formula & case & method & remark & result \\
\hline
Cl at the coincidence interface between Ru(0001) and bilayer graphene & one solute atom per 0.82 nm², matched at 13:16 surface cells, rotated by 13.9°, graphene strained by -1% and -1% & rev-vdW-DF2 & the same calculation in r2SCAN missed its lab check; an idealized interface, with no sites tried inside the graphene & Rice-Wang ΔW_sep per solute, solute retained on the cleaved Ru surface (< 0 embrittling) -3.12 eV \\
Mg solute atom at the [001] symmetric tilt Σ5 (310) grain boundary in face-centred cubic Ir & one solute atom per 0.94 nm² & RPBE & only its sign in r2SCAN was checked against measurements & change in Griffith work of interfacial separation per solute atom (Rice-Wang, negative if embrittling), solute kept at the site where cleavage finds it -0.02 eV \\
Ti substituting for Si at the coincidence interface of tetragonal WSi2(110) with Ti-terminated TiN(111) & one solute atom per 0.71 nm², matched at 4:9 surface cells, rotated by 0.2°, TiN strained by 1.2% and 0.4% & RPBE & the same calculation in r2SCAN missed its lab check; an idealized interface, with no sites tried inside the TiN; the conductor would break within itself first & Rice-Wang change in work of separation per solute atom, solute on the TiN fracture surface (negative if embrittling) 1.62 eV \\
boron substituted on a Si site at the CSL interface between C54-type TiSi2(001) and N-terminated wurtzite AlN(000-1) & one solute atom per 0.79 nm², matched at 4:9 surface cells, rotated by 0.1°, AlN strained by 2.5% and 1.9%, with a the shortest axis and c the longest & r2SCAN & this method missed its lab check; an idealized interface, with no sites tried inside the AlN; a lower, rearranged form isn't counted; the conductor would break within itself first; the fracture surfaces are metastable & Rice-Wang change in work of separation per solute atom, solute on the TiSi2 fracture surface (negative if embrittling) 0.01 eV; areal change in work of separation caused by the solute (negative if embrittling), solute on the TiSi2 fracture surface 0.00 J m⁻² \\
substitutional Cr on the Al site at the Σ3 (111)[1-10] symmetric tilt grain boundary of CsCl-type RhAl & one solute atom per 0.61 nm² & r2SCAN & not checked against measurements; the fracture surfaces are metastable & change in Griffith work of interfacial separation per solute atom (Rice-Wang, negative if embrittling), solute at the energetically preferred site on either fracture surface -0.37 eV; ΔW_sep per unit area with the solute on its preferred fracture surface, at the most stable site -0.10 J m⁻²; ΔE_seg,surf vs substitutional site in bulk RhAl, most stable site on either fracture surface, negative if bound -0.34 eV \\
W at the coherent interface of Ir(111) with Ru(0001) & one solute atom per 0.77 nm², matched at 1:1 surface cells, rotated by 0°, Ru strained by 0.5% and 0.5% & r2SCAN & this method missed its lab check; an idealized interface, with no sites tried inside the Ru; the conductor would break within itself first & Rice-Wang ΔW_sep per solute, solute retained on the cleaved Ru surface (< 0 embrittling) 2.70 eV; W_sep(segregated) − W_sep(clean), solute on the Ru free surface 0.56 J m⁻² \\
Hf at the Σ5 (210)[001] symmetric tilt grain boundary in bcc Mo & one solute atom per 0.89 nm² & PBEsol & only its sign in r2SCAN was checked against measurements & change in Griffith work of interfacial separation per solute atom (Rice-Wang, negative if embrittling), solute kept at the site where cleavage finds it -0.22 eV \\
substitutional Cu on Si sites at the MoSi2(110)/TaN(0001) interface (tetragonal MoSi2, Ta-terminated WC-type TaN) & one solute atom per 0.71 nm², matched at 4:9 surface cells, rotated by 0.1°, TaN strained by 2.8% and 2.5% & r2SCAN & this method missed its lab check; an idealized interface, with no sites tried inside the TaN; the host has moments that may be an artifact; the conductor would break within itself first & Rice-Wang change in work of separation per solute atom, solute on the MoSi2 fracture surface (negative if embrittling) 0.12 eV; areal change in work of separation caused by the solute (negative if embrittling), solute on the MoSi2 fracture surface 0.03 J m⁻² \\
Zr at the coincidence interface of Cu(111) with C-terminated 3C-SiC(-1-1-1) & one solute atom per 0.72 nm², matched at 13:9 surface cells, rotated by 13.9°, SiC strained by -1.4% and -1.4% & RPBE & the same calculation in r2SCAN missed its lab check; an idealized interface, with no sites tried inside the SiC; includes a transfer of charge that parted faces wouldn't have & Rice-Wang change in work of separation per solute atom, solute on the SiC fracture surface (negative if embrittling) -1.19 eV \\
Ti substituting for Sc at the coincidence interface of Al3Sc(111) with Ti-terminated TiN(111) & one solute atom per 0.87 nm², matched at 1:4 surface cells, rotated by 0°, TiN strained by -3.4% and -3.4% & PBEsol & the same calculation in r2SCAN missed its lab check; an idealized interface, with no sites tried inside the TiN; the conductor would break within itself first & Rice-Wang change in work of separation per solute atom, solute on the Al3Sc fracture surface (negative if embrittling) 0.06 eV \\
Mo-substituted Si site at the coincidence heterointerface of Si-terminated CoSi2(111) with two-layer graphene & one solute atom per 1.10 nm², matched at 3:7 surface cells, rotated by 10.9°, graphene strained by 0.1% and 0.1% & RPBE+D4 & the same calculation in r2SCAN missed its lab check; an idealized interface, with no sites tried inside the graphene & Rice-Wang change in work of separation per solute atom, solute on the CoSi2 fracture surface (negative if embrittling) 0.06 eV \\
Fe at the coincidence interface of Mo(110) with β-Si3N4(0001) & one solute atom per 1.05 nm², matched at 15:2 surface cells, rotated by 19.5°, Si3N4 strained by 3.6% and 1.5% & r2SCAN & this method missed its lab check; an idealized interface, with no sites tried inside the Si3N4; the fracture surfaces are metastable & Rice-Wang ΔW_sep per solute, solute retained on the cleaved Mo surface (< 0 embrittling) 0.42 eV; W_sep(segregated) − W_sep(clean), solute on the Mo free surface 0.06 J m⁻² \\
Nb at the coincidence interface of Cu(111) with Ta-terminated WC-type TaN(0001) & one solute atom per 0.66 nm², matched at 4:3 surface cells, rotated by 30°, TaN strained by -0.6% and -0.6% & r2SCAN & this method missed its lab check; an idealized interface, with no sites tried inside the TaN; the host has moments that may be an artifact; the conductor would break within itself first & Rice-Wang change in work of separation per solute atom, solute on the TaN fracture surface (negative if embrittling) 0.20 eV; areal change in work of separation caused by the solute (negative if embrittling), solute on the TaN fracture surface 0.05 J m⁻² \\
Mn substituting for Ru at the Σ7 (321)[-111] symmetric tilt grain boundary in CsCl-type RuAl & one solute atom per 1.00 nm² & RPBE & not checked against measurements & change in Griffith work of interfacial separation per solute atom (Rice-Wang, negative if embrittling), solute at the energetically preferred site on either fracture surface -0.46 eV \\
interstitial H at the coincidence interface of tetragonal MoSi2(110) with β-Si3N4(0001) & one solute atom per 0.53 nm², matched at 3:1 surface cells, rotated by 29.9°, Si3N4 strained by 3.1% and 2.8% & RPBE & the same calculation in r2SCAN missed its lab check; an idealized interface, with no sites tried inside the Si3N4; the fracture surfaces are metastable & Rice-Wang change in work of separation per solute atom, solute on the MoSi2 fracture surface (negative if embrittling) 0.44 eV \\
Co substituting for Al at the coincidence interface of Al-terminated θ-CuAl2(001) with Ti(0001) & one solute atom per 1.08 nm², matched at 3:15 surface cells, rotated by 15°, Ti strained by 0.1% and -3.6% & PBEsol & the same calculation in r2SCAN missed its lab check; an idealized interface, with no sites tried inside the Ti; the partner has distorted; may depend strongly on the coverage; the interface was relaxed in a higher electronic state; the conductor would break within itself first; the fracture surfaces are metastable & Rice-Wang change in work of separation per solute atom, solute on the CuAl2 fracture surface (negative if embrittling) 0.59 eV \\